First-principles data

| Compound | Space group | Theory | Remark | Density of states within about 0.4 eV of the Fermi level [states/eV per atom] |
|---|---|---|---|---|
| MoAs | P63/mmc | vdW-DF | - | 0.542 |
| NbSiO4 | I41md, #109 | AM05 | doubtful: a missing or small moment may come from starting with too little spin, or none | 0.390 |
| CoTiSi | Pnma, #62 | DFT (PBEsol) | - | 0.759 |
| AgO2 | Fd-3m, #227 | vdW-DF2 | doubtful | 1.152 |